DFT results

crystal, symmetry, system, functional, remark, result
rhombohedral In7Au2Ba3, R-3m, -, GGA-PBEsol, -, density of states within about 0.4 eV of the Fermi level 0.491 states/eV per atom
hexagonal NiCuO2, P6_3/mmc, "Co_Ni center, 1 of 8 replaced", r²SCAN, -, density of states within about 0.4 eV of the Fermi level 0.390 states/eV per atom; spin polarisation near the Fermi level 92.28 %; net spin moment of the cell 7.003 μB; largest spin moment on one atom 1.141 μB
trigonal Zn4Ge4TeSe3, P3m1, -, GGA-PBEsol, -, density of states within about 0.4 eV of the Fermi level 0.348 states/eV per atom; highest zone-centre vibration of the computed cell 177.1 cm⁻¹
rhombohedral LaCeO2, R-3m, -, r²SCAN, -, density of states within about 0.4 eV of the Fermi level 1.089 states/eV per atom
trigonal In3RhLa3Si2, P31m, "Pb_In center, 1 of 9 replaced", HSE, -, density of states within about 0.4 eV of the Fermi level 0.344 states/eV per atom
Cu3Au-type Ni3Pt, -, -, HSE, "doubtful: the cells may be in different spin or electronic states, so their differences needn't come from the stated change", density of states within about 0.4 eV of the Fermi level 0.521 states/eV per atom; spin polarisation near the Fermi level -54.32 %; largest spin moment on one atom 0.940 μB
rhombohedral Mn3Nb2Ge, R-3m, "Ge_Nb (q = 0) center, 24-atom simulation cell", LDA, -, density of states within about 0.4 eV of the Fermi level 1.154 states/eV per atom; spin polarisation near the Fermi level 36.07 %; largest spin moment on one atom 1.095 μB
orthorhombic calcium iridate (CaIrO3), Cmcm, "Al_Ir center, 1 of 6 replaced", GGA-PBEsol, -, density of states within about 0.4 eV of the Fermi level 0.479 states/eV per atom
rhombohedral Ti2Hf2CN3, R3m, "Hf_Ti (q = 0) center (next to 6 N), 32-atom simulation cell", r²SCAN, -, density of states within about 0.4 eV of the Fermi level 0.314 states/eV per atom
orthorhombic Ta2SrNaO6, Cmmm, -, GGA-PBEsol, -, density of states within about 0.4 eV of the Fermi level 0.170 states/eV per atom
monoclinic Al5Ga3N7As, Cm, "V_N (q = 0) center (site 6 of 7), 32-atom simulation cell", HSE, -, density of states within about 0.4 eV of the Fermi level 0.070 states/eV per atom
CoPtZn2, Fm-3m, "Ga substituting for Zn, 1 in 16", r²SCAN, doubtful, density of states within about 0.4 eV of the Fermi level 0.473 states/eV per atom
trigonal Al2MgSrSi2, P-3m1, -, GGA-PBEsol, -, density of states within about 0.4 eV of the Fermi level 0.306 states/eV per atom; energy of mixing from SrMgSi4 and SrMgAl4 in the P6/mmm structure -94.72 meV/atom
TiAl3-type InPd3, -, "Ni_In center, 1 of 8 replaced", HSE03, -, density of states within about 0.4 eV of the Fermi level 0.423 states/eV per atom; spin polarisation near the Fermi level -4.80 %; net spin moment of the cell 1.169 μB; largest spin moment on one atom 1.096 μB
L12 Pt3V, -, "W_Pt center, 1 of 24 replaced", SOGGA, -, density of states within about 0.4 eV of the Fermi level 1.072 states/eV per atom; spin polarisation near the Fermi level 54.23 %; largest spin moment on one atom 1.450 μB
rhombohedral Co3Ti4, R-3, "V_Ti (q = 0) center (next to 7 Co and 7 Ti), 28-atom simulation cell", r²SCAN, -, density of states within about 0.4 eV of the Fermi level 0.742 states/eV per atom; spin polarisation near the Fermi level 40.72 %; net spin moment of the cell 10.42 μB; largest spin moment on one atom 1.374 μB